Calculated properties

With r²SCAN+rVV10, we obtain for Au at the Rh position in Pt3Rh (space group I4/mmm) (1 in every 8 substituted) an average DOS within approximately ±0.4 eV of the Fermi level of 1.510 states/eV per atom.
Calculations on Se at the Te position (4-fold site) in AgPt4Te8 (space group I-4m2) (1 in every 16 substituted) with r2SCAN meta-GGA yield an average DOS within approximately ±0.4 eV of the Fermi level of 0.390 states/eV per atom.
With GGA-PBEsol, we obtain for Zn substituting for Cu (4-fold site) in Cu4O3 (space group I41/amd) (1 in 16) (remark: doubtful: it relaxed to a cell whose proportions differ from the given one's by over 8%) an average DOS within approximately ±0.4 eV of the Fermi level of 0.345 states/eV per atom, a spin polarisation of the electronic states near the Fermi level of -3.08 %, a net magnetic moment of the simulation cell (spin only) of 2.331 Bohr magnetons and a maximum local spin moment of 0.408 Bohr magnetons.
With MVS, we obtain for a neutral interstitial H atom in MgCa3Ba4 (space group P4/mmm) (supercell of 32 atoms) an average DOS within approximately ±0.4 eV of the Fermi level of 1.248 states/eV per atom.
With r2SCAN meta-GGA, we obtain for Hf substituting for Zr in Zr2Zn3In3 (space group Pmmm) (1 in 8) an average DOS within approximately ±0.4 eV of the Fermi level of 0.268 states/eV per atom.
Calculations on a neutral vacant Cu site (14-fold site) in Cu2Ru3TaTi4 (space group Cm) (supercell of 30 atoms) with HSE06 hybrid DFT yield an average DOS within approximately ±0.4 eV of the Fermi level of 0.457 states/eV per atom.
With GGA-PBEsol, we obtain for GeNb2SiSb2 (space group P-4m2) an average DOS within approximately ±0.4 eV of the Fermi level of 0.237 states/eV per atom.
Calculations on a neutral vacant S site (site 7 of 7) in Mo2Nb2S7Se (space group P3m1) (supercell of 36 atoms) with rev-vdW-DF2 yield an average DOS within approximately ±0.4 eV of the Fermi level of 0.393 states/eV per atom.
With HSE06 hybrid DFT, we obtain for Cl at the N position in ruthenium dinitride (space group Pnnm) (1 in every 16 substituted) an average DOS within approximately ±0.4 eV of the Fermi level of 0.204 states/eV per atom.
Calculations on a neutral Sr interstitial in Sr3LaPd4 (space group P4/mmm) (32-atom cell) with vdW-DF2 yield an average DOS within approximately ±0.4 eV of the Fermi level of 0.431 states/eV per atom.
Calculations on Si substituting for C in Ti4NbC4 (space group I4/m) (1 in 16) with r²SCAN+D3(BJ) yield an average DOS within approximately ±0.4 eV of the Fermi level of 0.370 states/eV per atom.
Calculations on C at the B position (next to 1 B and 8 Fe) in Fe6B2Ge (space group Immm) (1 in every 8 substituted) with GGA-PBEsol yield an average DOS within approximately ±0.4 eV of the Fermi level of 0.956 states/eV per atom, a spin polarisation of the electronic states near the Fermi level of -24.55 %, a net magnetic moment of the simulation cell (spin only) of 38.12 Bohr magnetons and a maximum local spin moment of 1.955 Bohr magnetons.
Calculations on Pd at the Mo position in beta-molybdenum diboride (25% Pd-doped) with GGA-PBEsol yield an average DOS within approximately ±0.4 eV of the Fermi level of 0.201 states/eV per atom.
Calculations on BiMn2Te (space group P-6m2) with GGA-PBEsol yield an average DOS within approximately ±0.4 eV of the Fermi level of 0.791 states/eV per atom, a spin polarisation of the electronic states near the Fermi level of -44.55 % and a maximum local spin moment of 3.478 Bohr magnetons.
With HSE06 hybrid DFT, we obtain for a neutral vacant Cu site (site 4 of 5) in Bi3Sn3Cu5Au (space group P3m1) (supercell of 36 atoms) an average DOS within approximately ±0.4 eV of the Fermi level of 0.350 states/eV per atom.
Calculations on Pt8Si (space group I4/mmm) with vdW-DF-C09 yield an average DOS within approximately ±0.4 eV of the Fermi level of 0.907 states/eV per atom.